Calculated properties

trigonal AlGa₃N₃P [No. 156]; PBEsol; lattice constant a 3.316 Å; cell parameter along the c axis 11.09 Å
hexagonal Se₂Te₂TiW [No. 187], P_Se center, 12.5% P substitution; rev-vdW-DF2; lattice constant a 3.430 Å; cell parameter along the c axis 13.55 Å; mean distance between the dopant and its 3 nearest neighbours 2.453 Å; change in average atomic volume -1.737 %